Calculated properties

With r2SCAN, we obtain for AlGaZnTa (space group I-4m2) a mean atomic volume of 15.4 Å^3/atom.

Calculations on Mn3Pb (space group P63/mmc) with PBEsol (remark: without LO-TO splitting) yield a highest optical phonon frequency at Γ of 254 cm^-1.

With r2SCAN+rVV10, we obtain for SrCaSb (space group I4/mmm) (at 8 GPa) a calculated E_gap of 0.00 eV.

Calculations on LaYCo (space group Immm) (at 6 GPa) with PBEsol yield a calculated E_gap of 0.00 eV.